| compound | space group | system | method | result |
|---|---|---|---|---|
| Sc$_6$Ru$_4$CuAu | I4/mmm | strained +3% in shear between [100] and [001] | DFT-PBEsol | calculated energy gap 0.0 eV |
| ordered Ga$_2$CS$_{0.5}$Se$_{0.5}$ | I$\bar{4}$ | keeping the Al$_4$C$_2$SSe lattice | DFT-HSE06 | electron band mass 0.31 m0 |
| InLiO2 | P63/mmc | - | DFT-r2SCAN | electron band mass 0.33 m0 |
| W$_3$Sn | Pm$\bar{3}$n | - | PET-MAD-S 1.6 (machine-learned potential) | volume 17 Å3/atom |